DFT results

* amorphous phase of In-Ga-Zn-O with 1:1:2 cation stoichiometry, O atom (bonded to 1 In and 2 Ga; 2.41 Å from the defect) at interstitial H (charge -1; as a hydroxyl; nearest metals Ga at 2.4 Å, In at 2.7 Å, In at 2.8 Å, Zn at 3.0 Å and In at 3.0 Å): r2SCAN (remark: such values missed their lab check; a learned potential made the glass; it may ionize in a larger cell; metals trap two of the electrons, and in HSE06 such forms are almost never as stable as charge +1; includes a lasting rearrangement of the glass) ¹⁷O quadrupole coupling C_Q (eQV_zz/h) 5.38 MHz, electric field gradient asymmetry parameter 0.57
* scandium-doped ZrO2 in the polar Pca2_1 phase, Sc on 6.25% of cation sites with compensating V_O on 1.56% of O sites, (001) film at -3% biaxial strain, one quasi-random Zr30Sc2O63 cell, uniform polarization reversal with the polar and spacer layers swapping roles: PBEsol (remark: not checked against measurements) polarization reversal barrier 38.5 meV per formula unit, energy difference between the reversed and initial states at fixed dopant positions 19.9 meV per formula unit, spontaneous polarisation along c, taken as half the switched charge 58.3 μC/cm²
* Si (silicon), H–S complex (H_i–S_Si), charge +1, atom: S with 3 Si at 2.33 Å, part of the defect: r2SCAN ΔSCF (remark: such values missed their lab check, which had only other elements; one k-point can split like atoms by about 0.3 eV) initial-state contribution to the S 2p core-level shift relative to substitutional S on the Si site in charge state 0 0.24 eV
* amorphous InGaZnO4 (cooled at 3 K/ps), O atom (bonded to 1 In and 2 Ga; 3.22 Å from the defect) at an O vacancy (charge 0; the missing O was bonded to 2 In and 1 Zn; nearest metals Zn at 1.6 Å, In at 1.9 Å, In at 1.9 Å, Ga at 3.3 Å and Zn at 3.6 Å): r2SCAN (remark: such values missed their lab check; a learned potential made the glass) ¹⁷O quadrupole coupling C_Q (eQV_zz/h) 5.35 MHz, electric field gradient asymmetry parameter 0.46
* clean (110) facet of rutile-structured TiO2, etch step *OH + *OH → *O + H2O(g) (H2O forming from OH and a neighbouring OH; once the site has reacted with 2 HBr), 1.15 nm² cell: rev-vdW-DF2//r2SCAN+rVV10 (remark: not checked against measurements; a better way to the gas may need less; sensitive to the slab's thickness) desorption energy of the product molecule 1.49 eV
* clean (111) surface of copper, reaction Hf(NMe2)4 → C8H23HfN4* + H* (by C-H scission; Hf(NMe2)4 = tetrakis(dimethylamido)hafnium) at a full inhibitor layer of methanesulfonic acid (bound by MeSO3H → CH3SO3* + ½ H2; 5.4 per nm²), less one molecule per cell,, 1.48 nm² cell, gas at 10 Pa: transition-state theory on optB88-vdW//r2SCAN+rVV10 (remark: not checked against measurements; an unconfirmed saddle; the inhibitors move aside, over an unknown barrier; the reference layer relaxed to a lower form; with estimated vibrations) Arrhenius activation energy of the reaction from the adsorbed state at 250 °C 0.47 eV, log10(k/s⁻¹) from the adsorbed state at 250 °C 8.5, log10 of the back-reaction rate constant in s⁻¹ at 250 °C 3.9, log10 γ (γ = reaction probability per collision) at 250 °C -0.2
* monoclinic ZrO2 (space group P21/c), interstitial F, net spin 1 μB at charge 0 and 0 μB at charge -1, in a metastable form at charge -1: HSE06 generalized coordinate change ΔQ, charge states 0/-1 3.45 amu^½ Å, largest atom displacement on changing charge state, 0/-1 0.34 angstrom
* the reaction RuCp2* → Ru(cyclo[CCHCHCHCH])(Cp)* + H* on Ru(0001) precovered with 7.5 NH per nm², 1.59 nm² cell: harmonic transition-state theory on optB88-vdW//rev-vdW-DF2 (remark: the same calculation in rev-vdW-DF2 missed its lab check on clean surfaces' barriers; may be too fast, as any rise to the separated fragments isn't counted) lg(k_fwd/s⁻¹) at 200 °C 7.3, lg(k_fwd/s⁻¹) at 300 °C 8.3, lg(k_fwd/s⁻¹) at 400 °C 8.9